* (010)-oriented In2GaAsSb2 surface [Imm2, no. 44], 6.7 Å thin film: DFT-PBEsol (remark: doubtful: it includes the strain energy of another functional's geometry) surface energy 0.54 J/m²
* (100)-oriented CoNiCu surface [Imm2, no. 44], 3.7 Å thin film: DFT-PBEsol net moment 0.88 μB per atom
* As2Se3 [P21/c], sheet, 1 layer: PBE+D3(BJ) hole mass (harmonic mean over directions) 0.436 m_e
* CsRbSnI6 [F-43m, no. 216]: DFT-PBEsol energy of formation -1.11 eV per atom
* LiAg, (110) film, ca. 11 Å thick: DFT-PBEsol lattice constant a 3.141 Å, lattice constant b 4.442 Å, mean distance to the nearest neighbour 2.660 Å, height between the outermost atoms 9.124 Å
* (001)-oriented Mg2ZnO3 surface [Immm, no. 71], 13.6 Å thin film: PW91 electron affinity 2.63 eV
* tetragonal BiOI, sheet, number of layers: 2: revPBE+D3(BJ) electron affinity 4.90 eV
* chalcopyrite CuGaSe2 [I-42d]: DFT-PBEsol lattice constant a 5.580 Å, lattice constant c 11.06 Å [experiment: a = 5.6 Å (chalcopyrite, X-ray diffraction)]